Formula & System & Method & Remark & Result \\
\hline
cerium-doped tetragonal-phase HfO$_{2}$ (P42/nmc), doping level 6.25% of cation sites & in-plane lattice fixed to the polar phase's (111) plane at +1% biaxial strain, most stable orientation of this phase, one Hf$_{30}$Ce$_{2}$O$_{64}$ special quasirandom structure & r²SCAN+rVV10 & the tetragonal cell is distorted, and is tetragonal only on average; the atoms moved further after the cell was relaxed, which leaves some stress & Born effective charge Z* of Ce (average) 5.42 e; Born effective charge Z* of Hf (average) 5.25 e; Born effective charge Z* of O (average) -2.63 e \\
Ce-doped polar orthorhombic Hf$_{0.5}$Zr$_{0.5}$O$_{2}$ (Pca2₁) with Ce on 6.25% of cation sites & film orientation (111), +2% biaxial strain, Hf$_{15}$Zr$_{15}$Ce$_{2}$O$_{64}$ simulation cell, one quasi-random structure & r²SCAN+rVV10 & - & Born effective charge Z* of Ce (average) 5.46 e; Born effective charge Z* of Hf (average) 5.28 e; Born effective charge Z* of Zr (average) 5.35 e; Born effective charge Z* of O (average) -2.66 e \\